Simulation summary

PrFeGe2O7 (P21/c) / r2SCAN+U (remark: 4f moments left out) / maximum on-site magnetic moment: 3.91 μB / saturation magnetization: 0.00 T / energy gain of the FM state over the most stable alternative spin configuration: -5 meV per magnetic atom
GdCu5In (Pnma) / r2SCAN meta-GGA (remark: the magnetic order is undecided) / maximum on-site magnetic moment: 7.07 μB / saturation magnetization: 0.80 T / absolute DOS spin polarization at E<sub>F</sub>: 5 % / energy gain of the FM state over the most stable alternative spin configuration: -1 meV per magnetic atom
MnPd<sub>8</sub>Te<sub>2</sub> (C2/m, no. 12) / r2SCAN meta-GGA / maximum on-site magnetic moment: 4.26 μB / saturation magnetization: 0.00 T / absolute DOS spin polarization at E<sub>F</sub>: 0.00 % / energy gain of the FM state over the most stable alternative spin configuration: -6 meV per magnetic atom
Al2Ti7O15 (C2/m) / r2SCAN meta-GGA (remark: the magnetic order is undecided) / maximum on-site magnetic moment: 0.40 μB / saturation magnetization: 0.15 T / absolute DOS spin polarization at E<sub>F</sub>: 89 % / energy gain of the FM state over the most stable alternative spin configuration: 2 meV per magnetic atom
Ce<sub>2</sub>CoCuGe<sub>4</sub> (Amm2, no. 38) / r2SCAN+rVV10 / maximum on-site magnetic moment: 0.92 μB / saturation magnetization: 0.00 T / absolute DOS spin polarization at E<sub>F</sub>: 0.00 % / energy gain of the FM state over the most stable alternative spin configuration: -47 meV per magnetic atom
Zr24RuW7N48 (Cm) / r2SCAN meta-GGA (remark: the magnetic order is undecided) / maximum on-site magnetic moment: 0.74 μB / saturation magnetization: 0.02 T / energy gain of the FM state over the most stable alternative spin configuration: -1 meV per magnetic atom
trigonal TlMnTeO6 (P312, no. 149) / r2SCAN meta-GGA / maximum on-site magnetic moment: 2.38 μB / saturation magnetization: 0.23 T / absolute DOS spin polarization at E<sub>F</sub>: 11 % / energy gain of the FM state over the most stable alternative spin configuration: 5 meV per magnetic atom
Y<sub>7</sub>V<sub>8</sub>WO<sub>32</sub> (I-4, no. 82) / r2SCANh (remark: the magnetic order is undecided) / maximum on-site magnetic moment: 0.75 μB / saturation magnetization: 0.06 T / energy gain of the FM state over the most stable alternative spin configuration: 13 meV per magnetic atom
CuNi<sub>2</sub>O<sub>4</sub> (P-1, no. 2) / r2SCAN meta-GGA / maximum on-site magnetic moment: 0.81 μB / saturation magnetization: 0.17 T / absolute DOS spin polarization at E<sub>F</sub>: 100 %
FeSbTe (P21/c) / r2SCAN meta-GGA / maximum on-site magnetic moment: 1.51 μB / saturation magnetization: 0.00 T / absolute DOS spin polarization at E<sub>F</sub>: 0.00 % / energy gain of the FM state over the most stable alternative spin configuration: -44 meV per magnetic atom
Ag8Hg4NiGe3O16 (P1) / r2SCAN meta-GGA / maximum on-site magnetic moment: 0.62 μB / saturation magnetization: 0.00 T / energy gain of the FM state over the most stable alternative spin configuration: 6 meV per magnetic atom
Y5Bi3 (P63/mcm) / r2SCAN+rVV10 (remark: the magnetic order is undecided) / maximum on-site magnetic moment: 0.27 μB / saturation magnetization: 0.06 T / absolute DOS spin polarization at E<sub>F</sub>: 15 % / energy gain of the FM state over the most stable alternative spin configuration: 2 meV per magnetic atom
scandium monobromide (R-3m, no. 166) / r2SCAN+D4 (remark: the magnetic order is undecided) / maximum on-site magnetic moment: 0.42 μB / saturation magnetization: 0.19 T / absolute DOS spin polarization at E<sub>F</sub>: 71 % / energy gain of the FM state over the most stable alternative spin configuration: 1 meV per magnetic atom
Fe<sub>3</sub>Al<sub>3</sub>Ge<sub>2</sub> (P-1, no. 2) / r2SCAN meta-GGA / maximum on-site magnetic moment: 1.94 μB / saturation magnetization: 0.00 T / absolute DOS spin polarization at E<sub>F</sub>: 0.00 %
CrCd<sub>8</sub>Ge<sub>7</sub>P<sub>16</sub> (I-4, no. 82) / r2SCANh / maximum on-site magnetic moment: 2.37 μB / saturation magnetization: 0.03 T
Sc6Ni16Ge7 (Fm-3m) / r2SCAN meta-GGA (remark: the magnetic order is undecided) / maximum on-site magnetic moment: 0.04 μB / saturation magnetization: 0.03 T / absolute DOS spin polarization at E<sub>F</sub>: 1 % / energy gain of the FM state over the most stable alternative spin configuration: 3 meV per magnetic atom